First-principles data

tetragonal niobium trialuminide (NbAl3) (I4/mmm, No. 139), D0₂₂ structure, uniform hydrostatic tensile loading
functional: DFT (r2SCAN)
length of the most stretched Nb–Al bond at 0% mean linear strain: 2.875 Å
length of the most stretched Nb–Al bond at 0.8% mean linear strain: 2.898 Å
length of the most stretched Nb–Al bond at 2% mean linear strain: 2.933 Å
length of the most stretched Nb–Al bond at 4% mean linear strain: 2.992 Å
length of the most stretched Nb–Al bond at 6% mean linear strain: 3.052 Å
length of the most stretched Nb–Al bond at 8% mean linear strain: 3.111 Å